Calculated properties

DFT-r2SCAN gives an added Mg atom in a-Al₂O₃ (for q = 0, averaged over cells with only the lowest-energy site of each counted) (remark: not checked against measurements; a learned potential made the glass; charge or spin leaves the guest in some cells) a formation energy in the Mg-rich limit (bulk Mg reference) of 0.57 eV and a solution energy (atomic Mg reference) of -1.14 eV.
PBE0-D3(BJ) on r2SCAN+rVV10 geometries predicts that one Xe atom in amorphous carbon hydrogenated to 36 at.% H (model composition C₉₆H₅₄) (min.-energy site, 1 cell, d(center–nearest atom) = 2.79 Å in pristine glass, min. contact d(Xe···H) = 2.85 Å) (remark: not checked against measurements; the glass is a bond-switching model) has a solution energy E_sol (gas-phase reference, negative = bound) of -0.38 eV.